Calculated properties

[r2SCAN+rVV10] Cs5NaBr6 (C2/m): main component V_zz of the EFG tensor at Na = 0.129 ×10²¹ V/m², η_Q(Na) = 0.14, absolute value of the nuclear quadrupole coupling constant of sodium = 0.325 MHz, highest ν_NQR(Na) = 0.163 MHz
[r2SCAN meta-GGA] Nb1 Np1 O6 Rb2 (#225): electron effective mass for density of states calculations = 6.5 mₑ, conduction band effective density of states N_c at 300 K = 4.2e+20 cm⁻³, splitting between the lowest CB and the next like-spin CB = 0.00 eV, effective mass of holes = 2.4 mₑ, hole DOS mass m_dh = 3.2 mₑ, hole effective density of states (Nv) at 300 K = 1.4e+20 cm⁻³
[r2SCAN meta-GGA] Ir1 Ni1 Ru1 Ti1 (#47): bulk modulus B_0 = 266 GPa
[r2SCAN+rVV10] BaSnAsO (P63mc) (remark: elastically unstable): D_calc = 5.51 g/cm3
[r2SCAN meta-GGA] B1 Ba1 Ir2 P1 (#107): absolute value of the nuclear quadrupole coupling constant of boron = 1.19 MHz, highest ν_NQR(B) = 0.593 MHz, main component V_zz of the EFG tensor at P = -3.88 ×10²¹ V/m², η_Q(P) = 0.00
[r2SCAN meta-GGA] Ca1 Ga2 Rh1 Zn1 (#119): main component V_zz of the EFG tensor at Zn = 1.65 ×10²¹ V/m², η_Q(Zn) = 0.00, absolute value of the nuclear quadrupole coupling constant of zinc = 4.88 MHz, highest ν_NQR(Zn) = 1.46 MHz, main component V_zz of the EFG tensor at Ga = -4.07 ×10²¹ V/m², η_Q(Ga) = 0.64
[r2SCAN+rVV10] Al2 Se2 Sr1 Te2 (#66): average Bader charge of Sr = 1.54 e, average Bader charge of Al = 2.13 e, average Bader charge of Te = -1.39 e, average Bader charge of Se = -1.51 e
[r2SCAN meta-GGA] ScCr2B6 (P6/mmm): volume magnetization μ_0M = 0.52 T, spin polarization at E_F = 42 %
[r2SCAN meta-GGA] Ir1 Mn2 (#62): density of states at the Fermi energy = 0.45 per eV per atom
[r2SCAN meta-GGA] N1 P2 V6 (#12): hyperbolic bandwidth = 0.00 eV, mean imaginary dielectric constant ε₂ due to interband transitions at wavelengths of 800 to 2500 nm = 47
[r2SCAN meta-GGA] Rh1 Zr1 (#63): ε_2 at 0.5 eV excluding the intraband (Drude) term = 65, ε_2 at 0.75 eV excluding the intraband (Drude) term = 35, ε_2 at 1 eV excluding the intraband (Drude) term = 23, ε_2 at 1.25 eV excluding the intraband (Drude) term = 19, ε_2 at 1.5 eV excluding the intraband (Drude) term = 20, ε_2 at 2 eV excluding the intraband (Drude) term = 22
[r2SCAN+U] Mg1 Mn2 O6 Sn1 (#146): electron effective mass for density of states calculations = 3.4 mₑ, conduction band effective density of states N_c at 300 K = 1.6e+20 cm⁻³, splitting between the lowest CB and the next like-spin CB = 0.35 eV, separation between the spin-up and spin-down conduction band minima = 1.33 eV, effective mass of holes = 1.4 mₑ, hole DOS mass m_dh = 2.4 mₑ
[r2SCAN meta-GGA] Ag1 Ir3 Y4 (#123): yttrium 4d occupation number per atom = 2.1, E_F-referenced center of mass of the occupied Y 4d partial DOS = -2.72 eV, iridium 5d occupation number per atom = 8.1, E_F-referenced center of mass of the occupied Ir 5d partial DOS = -2.52 eV, silver 4d occupation number per atom = 9.7, E_F-referenced center of mass of the occupied Ag 4d partial DOS = -5.63 eV
[r2SCAN meta-GGA] ScPd2Zn (I4/mmm) (remark: metallic, and in good metals electrons carry most of the heat): K/μ = 2.68, v_l = 4.93 km/s, transverse elastic wave velocity v_t = 2.46 km/s, average speed of sound = 2.76 km/s, Debye temperature = 329 K, κ_L,min = 0.88 W/mK
[r2SCAN meta-GGA] Cu1 Pd1 Se4 (#12): mean Bader atomic volume of copper = 12.0 Å3, mean Bader atomic volume of palladium = 15.7 Å3, mean Bader atomic volume of selenium = 22.4 Å3
[r2SCAN meta-GGA] F6 Rb1 Se1 (#166): electron effective mass for density of states calculations = 4.4 mₑ, conduction band effective density of states N_c at 300 K = 2.3e+20 cm⁻³, splitting between the lowest CB and the next like-spin CB = 0.07 eV, effective mass of holes = 36 mₑ, hole DOS mass m_dh = 17 mₑ, hole effective density of states (Nv) at 300 K = 1.7e+21 cm⁻³